First-principles data

Q: What does transition-state theory on r2SCAN+rVV10 give for RuO4 adsorbed on a full inhibitor layer of butanal (bound by butanal → C4H7O* + ½ H2; 5.6 per nm²) on pristine TiN(100) (supercell area of 1.78 nm²) (remark: not checked against measurements; each molecule is taken to wait as the bound ion; the adsorbed precursor is ionized, so this holds only at about one per cell; with estimated vibrations)?
A: The Arrhenius activation energy of molecular desorption (250 °C) is 0.95 eV, the log10 of the prefactor of molecular desorption in s⁻¹ (250 °C) is 15.4, the log10 of the rate constant of molecular desorption in s⁻¹ (150 °C) is 4.1, the log10 of the rate constant of molecular desorption in s⁻¹ (250 °C) is 6.3 and the log10 of the rate constant of molecular desorption in s⁻¹ (350 °C) is 7.7.